First-principles data

r²SCAN gives NH6AsO4 (space group I-42d) a magnitude of C$_Q$(As) of 7.46 MHz, a highest zero-field quadrupole resonance frequency of the As nuclei of 3.73 MHz, a principal component of the electric field gradient at the oxygen site of 12.7 ×10²¹ V/m², an electric field gradient asymmetry η at the oxygen nucleus of 0.47, a magnitude of C$_Q$(O) of 7.87 MHz and a highest zero-field quadrupole resonance frequency of the O nuclei of 2.27 MHz.

HSE06 predicts that double perovskite TaCrSr$_2$O$_6$ has a computed lowest direct bandgap of 4.12 eV and a computed band-gap energy (incl. SOC) of 3.79 eV.

r²SCAN gives Hf$_4$AlS$_8$ (space group F$\bar{4}$3m) a computed band-gap energy (incl. SOC) of 0.00 eV.

r²SCAN predicts that Au$_2$AgRhMg$_4$ (space group R$\bar{3}$m) has a bulk elastic modulus of 95 GPa.

r²SCAN predicts that Tl$_2$TcSc$_6$ (space group P$\bar{6}$2m) has a principal component of the electric field gradient at the technetium site of 6.76 ×10²¹ V/m², an electric field gradient asymmetry η at the technetium nucleus of 0.00, a magnitude of C$_Q$(Tc) of 21.1 MHz, a highest zero-field quadrupole resonance frequency of the Tc nuclei of 3.51 MHz, a principal component of the electric field gradient at the thallium site of 42.7 ×10²¹ V/m² and an electric field gradient asymmetry η at the thallium nucleus of 0.00.

r²SCAN predicts that Sr4In3Ga (space group Pmm2) has a principal component of the electric field gradient at the gallium site of 5.47 ×10²¹ V/m², an electric field gradient asymmetry η at the gallium nucleus of 0.41, a magnitude of C$_Q$(Ga) of 22.6 MHz and a highest zero-field quadrupole resonance frequency of the Ga nuclei of 11.6 MHz.

r²SCAN gives Sn$_9$Y$_2$Ca (space group P4/mmm) a Fermi-level DOS including spin-orbit effects of 0.57 per eV per atom.

r²SCAN+rVV10 gives Pt$_2$NiTe$_6$ (space group C2/m) a minimum Ni–Te interatomic distance of 2.58 angstrom and a minimum Pt–Te interatomic distance of 2.67 angstrom.